intermetallic Sc2CoCuSn2 in P-4m2 by r2SCAN => enthalpy of formation -0.5 eV atom⁻¹
yttrium tin nitride (Y3SnN) in Pm-3m by r2SCAN => enthalpy of formation -1.2 eV atom⁻¹
M'-LuTaO4 in P2/c by r2SCAN => enthalpy of formation -3.5 eV atom⁻¹
rubidium copper tin telluride (Rb2Cu2SnTe4) in Ibam by r2SCAN => enthalpy of formation -0.6 eV atom⁻¹
aluminum sulfide (AlS) in P63/mmc by optB86b-vdW => enthalpy of formation -1.0 eV atom⁻¹
barium tin iridium oxide (Ba2SnIrO6) in Fm-3m by r2SCAN => enthalpy of formation -2.1 eV atom⁻¹
Ag2CdSnTe2Se2 in Fmm2 by r²SCAN+rVV10 => enthalpy of formation -0.3 eV atom⁻¹
SrCaLaBiO6 in P21 by r²SCAN+rVV10 => enthalpy of formation -2.7 eV atom⁻¹
intermetallic Ta4MoMn in P4/mmm by r2SCAN => enthalpy of formation -0.1 eV atom⁻¹
lead praseodymium chloride (Pb2Pr4Cl3) in P-3m1 by rev-vdW-DF2 => enthalpy of formation -1.4 eV atom⁻¹
cesium bismuth mercury iodide (Cs2BiHgI6) in P21/c by r²SCAN+rVV10 => enthalpy of formation -1.0 eV atom⁻¹
Hg(CN)2 in I-42d by r²SCAN+rVV10 => enthalpy of formation 0.6 eV atom⁻¹ [measured: formation enthalpy = 62.8 kcal/mol (298 K)]